Simulation summary

crystal & symmetry & case & method & remark & result \\
\hline
Zr3NiO & Cmcm, orthorhombic & under biaxial strain of +1% in the (001) plane & PBEsol & - & computed VBM–CBM gap 0.00 eV \\
Mg2Al2S3Te2 & P-3m1 & - & HSE06+D3 & - & unit cell dimension a 3.929 angstrom; length of lattice vector c 16.12 angstrom; crystal density 3.498 g/cm³; mean nearest-neighbor separation 2.419 angstrom; minimum distance from Al to its nearest neighbors 2.163 angstrom; longest Al bond length in the first coordination shell 2.163 angstrom \\
CsInBr2 & R-3m & - & PET-OMAD-S (machine-learned potential) & without LO-TO splitting & highest-frequency Γ mode without LO–TO splitting 87 cm⁻¹ \\
CsZnSbBrCl5 & P1, triclinic & - & LDA & doubtful: it includes the strain energy of another functional's geometry & ΔE_mix vs. P312 CsZnSbCl6 and P312 CsZnSbBr6 -0.697 meV/atom \\
ZrAl2Ga & I4/mmm & on the lattice of ZrAl2Si & MS1 & - & density of states within about 0.2 eV of the Fermi energy 0.285 states/eV per atom; average electron speed at the Fermi level 7.221 10⁵ m/s \\
purple plague (AuAl2) & - & under biaxial strain of -0.5% in the (111) plane & HSEsol+SOC & - & min. optical phonon freq. at Γ (imag. as negative) 238.5 cm⁻¹ \\
Cd3HgTl4Cl4 & I-42m & -1.2% biaxial strain in the (001) plane & r2SCAN & - & unit cell dimension a 6.092 angstrom; length of lattice vector c 18.97 angstrom; crystal density 7.062 g/cm³; mean nearest-neighbor separation 3.020 angstrom; minimum distance from Hg to its nearest neighbors 3.046 angstrom; longest Hg bond length in the first coordination shell 3.046 angstrom \\
Cs4In4PoTe3 & I4mm, tetragonal & - & PBEsol & - & E_form -0.53 eV/atom \\